| formula | space group | functional | remark | formation energy from the elements [eV atom⁻¹] | measured |
|---|---|---|---|---|---|
| BaCoF4 | Cmc21 | r2SCAN0 | - | -3.59 | - |
| Cu2ZnSnSe4 | I-42m | hybrid DFT (HSE06) | - | -0.53 | Cu2ZnSnSe4 (I-4): formation enthalpy -391.91 kJ/mol, or -0.50773 eV/atom (298 K, calorimetry from elements) |
| NaBH4 | P42/nmc | rVV10 | - | -0.38 | NaBH4 (I, Fm-3m): formation enthalpy -183.3 kJ/mol |
| chalcopyrite CdSnAs2 | I-42d | DFT (r2SCAN) | - | -0.20 | formation enthalpy -60.7 kJ/mol |
| chalcopyrite copper indium diselenide | I-42d, #122 | revTPSS | - | -0.34 | formation enthalpy -200 kJ/mol |
| YbFe2O4 | R-3m | vdW-DF2 | - | -2.16 | - |
| orthorhombic beryllium silicon nitride | - | BLYP | - | -1.19 | - |
| tin(IV) fluoride (SnF4) | I4/mmm, #139 | RPBE | it relaxed far from the starting structure | -2.28 | formation enthalpy -1188 kJ/mol (298.15 K) |